First-principles data

Calculations on an O atom (bonded to 3 In at 2.03 to 2.12 Å) in amorphous In-Ga oxide (In:Ga = 2:1) (defect-free, quenched sample 1) with LAK on r2SCAN geometries (remark: such values missed their lab check; a learned potential made the glass) yield a C_Q(¹⁷O) of 4.69 MHz. Calculations on the reaction [C5H7O2]* + HfCl4 → Cl* + [C5H7O2]HfCl3* at a full inhibitor layer of acetylacetone (enol) (bound by Hacac → C5H7O2* + ½ H2; 3.4 per nm²) on bare TiN(100) (1.78 nm² cell) with r2SCAN+rVV10 (remark: not checked against measurements; other bonds change too) yield a ΔE_rxn (separated reactants → adsorbed products) of 0.07 eV.